At the mBEEF level, CoCu4In (F-43m, No. 216) (+0.8% biaxial strain in the (001) plane) (remark: doubtful: the cells may be in different spin or electronic states, so their differences needn't come from the stated change) shows a net magnetic moment of 0.29 μB per atom.

At the r2SCAN+rVV10 level, CrS (P63/mmc, No. 194) (remark: not the ground state) shows a net magnetic moment of 1.98 μB per atom.